Calculated properties

MoReSe3S, free-standing 2D crystal by MS2 => work function 4.4 eV
PtTe, free-standing 2D crystal by DFT-LDA => work function 4.8 eV
FeCoTe2, free-standing 2D crystal, +1.5% biaxial strain in its plane by DFT (PBEsol) (remark: doubtful) => work function 4.0 eV
GeSc2Te4, free-standing 2D crystal by optB88-vdW (remark: doubtful) => work function 5.0 eV
TaWS4, free-standing 2D crystal, on the lattice of TaWSe4 by DFT (PBE) => work function 5.9 eV
H2FeO2, sheet by WC => work function 1.5 eV
ZrTe5, free-standing 2D crystal, +2.4% biaxial strain in its plane by TPSS (remark: doubtful) => work function 4.6 eV
Sn2S3Te, free-standing 2D crystal by RPBE (remark: doubtful: the cells may differ in a second way, such as a distortion that only some of them made, so their differences needn't come from the stated change) => work function 5.0 eV